Simulation summary

## gamma-BaAlF5 (P21)
r²SCAN+rVV10 results
ρ: 4.69 g cm⁻³
energy relative to the most stable decomposition products: 10 meV atom⁻¹
cohesive energy: 5.59 eV/atom
measured: BaAlF5 (α, orthorhombic, P212121): density 4.53 g/cm³ (powder)

## Ti₄CO₅ (C2/m)
r²SCAN+rVV10 results
ρ: 4.39 g cm⁻³
energy relative to the most stable decomposition products: 56 meV atom⁻¹
cohesive energy: 6.96 eV/atom
electronic density of states at the Fermi level N(EF): 0.40 per eV per atom

## Li₂Ag₅Ga (Pbam)
r2SCAN results
ρ: 7.99 g cm⁻³
energy relative to the most stable decomposition products: 20 meV atom⁻¹
cohesive energy: 2.68 eV/atom
electronic density of states at the Fermi level N(EF): 0.26 per eV per atom

## TaGa (P4/mmm)
r2SCAN results
ρ: 12.78 g cm⁻³
energy relative to the most stable decomposition products: 169 meV atom⁻¹
cohesive energy: 5.55 eV/atom
electronic density of states at the Fermi level N(EF): 0.40 per eV per atom

## CuCdGaS3 (C2221)
r²SCAN+rVV10 results
ρ: 4.63 g cm⁻³
energy relative to the most stable decomposition products: 22 meV atom⁻¹
cohesive energy: 3.67 eV/atom

## ZnSnSbAs (Cc)
r²SCAN+rVV10 results
ρ: 5.67 g cm⁻³
energy relative to the most stable decomposition products: 12 meV atom⁻¹
cohesive energy: 2.91 eV/atom

## ScOF (P4/mmm)
r²SCAN+rVV10 results
ρ: 3.64 g cm⁻³
cohesive energy: 6.60 eV/atom

## NaErP2S6 (P-1)
r2SCAN results
ρ: 3.30 g cm⁻³
energy relative to the most stable decomposition products: -30 meV atom⁻¹

## ordered Hf₀.₅Zr₀.₅W₂ (F-43m)
r2SCAN results
ρ: 15.20 g cm⁻³
energy relative to the most stable decomposition products: 0 meV atom⁻¹
cohesive energy: 7.49 eV/atom
electronic density of states at the Fermi level N(EF): 0.37 per eV per atom

## La₂Fe₂Se₅ (Cmc2₁)
r2SCAN results
ρ: 6.17 g cm⁻³
energy relative to the most stable decomposition products: 40 meV atom⁻¹
cohesive energy: 4.76 eV/atom

## orthorhombic Y₂TiO₅ (Pnma)
r2SCAN results
ρ: 4.74 g cm⁻³
energy relative to the most stable decomposition products: -20 meV atom⁻¹
cohesive energy: 7.13 eV/atom

## InSnS₃ (P-31m)
r²SCAN+rVV10 results
ρ: 4.46 g cm⁻³
energy relative to the most stable decomposition products: 156 meV atom⁻¹
cohesive energy: 3.56 eV/atom

## CaC₆ (P6₃/mmc)
r2SCAN results
ρ: 2.58 g cm⁻³
energy relative to the most stable decomposition products: 36 meV atom⁻¹
cohesive energy: 6.89 eV/atom
electronic density of states at the Fermi level N(EF): 0.21 per eV per atom

## MgHf5N6 (C2/m)
r2SCAN results
ρ: 12.17 g cm⁻³
energy relative to the most stable decomposition products: 22 meV atom⁻¹
cohesive energy: 7.02 eV/atom
electronic density of states at the Fermi level N(EF): 0.23 per eV per atom

## NiAs-type ScTe (P6₃/mmc)
r²SCAN+rVV10 results
ρ: 5.64 g cm⁻³
energy relative to the most stable decomposition products: -15 meV atom⁻¹
cohesive energy: 4.70 eV/atom
electronic density of states at the Fermi level N(EF): 0.68 per eV per atom
measured: density 5.65 g/cm³ (hexagonal, 298 K)

## NaCl·H₂O (Pmma)
rev-vdW-DF2 results
ρ: 1.79 g cm⁻³
energy relative to the most stable decomposition products: 18 meV atom⁻¹

## Na₂Pd₆P (Fm-3m)
r2SCAN results
ρ: 8.06 g cm⁻³
energy relative to the most stable decomposition products: -33 meV atom⁻¹
cohesive energy: 3.75 eV/atom
electronic density of states at the Fermi level N(EF): 0.25 per eV per atom

## Fe3AlSi2 (P6/mmm)
r2SCAN results
ρ: 5.15 g cm⁻³
energy relative to the most stable decomposition products: 84 meV atom⁻¹
cohesive energy: 4.69 eV/atom
electronic density of states at the Fermi level N(EF): 0.28 per eV per atom

## enargite (Cu₃AsS₄)
r2SCAN results
ρ: 4.52 g cm⁻³
energy relative to the most stable decomposition products: 24 meV atom⁻¹
cohesive energy: 3.58 eV/atom
measured: density 4.4 g/cm³ (enargite, mineral, specific gravity)

## Ti4InC2 (Cmcm)
r2SCAN results
ρ: 5.65 g cm⁻³
energy relative to the most stable decomposition products: 125 meV atom⁻¹
cohesive energy: 5.85 eV/atom
electronic density of states at the Fermi level N(EF): 0.54 per eV per atom

## ZrTi2 (P6/mmm)
r2SCAN results
ρ: 5.27 g cm⁻³
energy relative to the most stable decomposition products: 32 meV atom⁻¹
cohesive energy: 4.97 eV/atom
electronic density of states at the Fermi level N(EF): 0.80 per eV per atom

## Ti₄GaSn (P-6m2)
r2SCAN results
ρ: 6.12 g cm⁻³
energy relative to the most stable decomposition products: 41 meV atom⁻¹
cohesive energy: 4.54 eV/atom
electronic density of states at the Fermi level N(EF): 0.61 per eV per atom

## wurtz-stannite Li₂CdSnS₄
r2SCAN results
ρ: 3.39 g cm⁻³
energy relative to the most stable decomposition products: -11 meV atom⁻¹
cohesive energy: 3.43 eV/atom

## PrPd₂Ga (Pnma)
r2SCAN results
ρ: 9.05 g cm⁻³
energy relative to the most stable decomposition products: -19 meV atom⁻¹
electronic density of states at the Fermi level N(EF): 0.46 per eV per atom

## AgZn2AlS4 (I-42m)
r2SCAN results
ρ: 4.02 g cm⁻³
energy relative to the most stable decomposition products: 13 meV atom⁻¹
cohesive energy: 3.58 eV/atom

## ZrIr (Cmcm)
r2SCAN results
ρ: 12.87 g cm⁻³
energy relative to the most stable decomposition products: -135 meV atom⁻¹
electronic density of states at the Fermi level N(EF): 0.33 per eV per atom

## SmTaN₂ (P6₃/mmc)
r2SCAN results
ρ: 11.82 g cm⁻³
energy relative to the most stable decomposition products: 76 meV atom⁻¹
electronic density of states at the Fermi level N(EF): 0.06 per eV per atom

## Hf3Co8Zn (R3m)
r2SCAN results
ρ: 11.23 g cm⁻³
energy relative to the most stable decomposition products: 9 meV atom⁻¹
cohesive energy: 5.10 eV/atom
electronic density of states at the Fermi level N(EF): 0.97 per eV per atom

## Ti₃WN₄ (Pm-3m)
HSE06 results
ρ: 8.42 g cm⁻³
energy relative to the most stable decomposition products: 153 meV atom⁻¹

## LiYB (Cmcm)
r2SCAN results
ρ: 3.08 g cm⁻³
energy relative to the most stable decomposition products: 24 meV atom⁻¹
cohesive energy: 4.25 eV/atom
electronic density of states at the Fermi level N(EF): 0.56 per eV per atom

## BaFe(PO₄)₂ (C2/m)
r²SCAN+U results
ρ: 3.93 g cm⁻³
energy relative to the most stable decomposition products: 57 meV atom⁻¹
electronic density of states at the Fermi level N(EF): 0.24 per eV per atom

## Sc₂NCl₂ (P-3m1)
rev-vdW-DF2 results
ρ: 3.41 g cm⁻³
energy relative to the most stable decomposition products: -48 meV atom⁻¹
electronic density of states at the Fermi level N(EF): 0.29 per eV per atom